N<sub>Se</sub> in monoclinic HgCd<sub>2</sub>Se<sub>3</sub> [#9] was studied in r2SCAN+rVV10, against HSE06's band edges, where its donor ionisation energy (E<sub>C</sub> − E<sub>D</sub>) equals 0.82 eV.
The (100) surface of PdSi26C27 [F-43m] was studied in r2SCAN, where its γ<sub>surf</sub> equals 3.28 J m-2.
Y7TiNb8O32 [C2] was studied in r2SCANh (remark: the magnetic order is undecided), where its net magnetization equals 0.02 Bohr magnetons per atom.
Within r2SCAN, orthorhombic NbCuGa [#38] is found to have an E<sub>form</sub> of -0.27 eV/atom.
triclinic TiSn<sub>24</sub>Ge<sub>7</sub>O<sub>40</sub> [#1] was studied in HSEsol, where its volume per atom equals 16.0 Å³/atom.
trigonal HfTaN [#164] was studied in r2SCAN, where its volume per atom equals 14.3 Å³/atom.
Ba3ZnIn [Cmcm] was studied in r2SCAN+rVV10, where its bulk modulus K equals 17 GPa.
cubic YNb<sub>31</sub>N<sub>32</sub> [#221] was studied in r2SCAN, where its net magnetization equals 0.00 Bohr magnetons per atom.